At the hybrid DFT (HSE06) level, interstitial H near the interface of SiO2 on Si0.5Ge0.5(001) strained to Si (1.8 Å into the amorphous SiO2 from interface 1, bonded to 1 Si at charge +1, bonded to 1 Si at charge -1) (remark: one site in one model; one charge is only metastable; this method missed its lab check) shows a relaxation energy after the vertical transition (charge +1 to 0) of 0.33 eV and a mass-weighted displacement ΔQ between the charge states (+1/0) of 4.3 amu^½ Å.